Calculated properties

| compound | system | method | remark | log10 of the equilibrium fractional coverage by the intact molecule at 250 °C, ignoring reactions |
|---|---|---|---|---|
| amorphous SiO2 surface with an OH density of 4.1 nm⁻² | Mo(CO)6 adsorbed on a full inhibitor layer of 1,2,4-triazole (bound by triazole + OH* → C2H2N3* + H2O; 3.4 per nm²), 1.45 nm² cell, gas at 10 Pa | transition-state theory on optB88-vdW//r²SCAN+rVV10 | not checked against measurements; one patch of a glass that a learned potential made; the slab has a lower form; with estimated vibrations | -6.2 |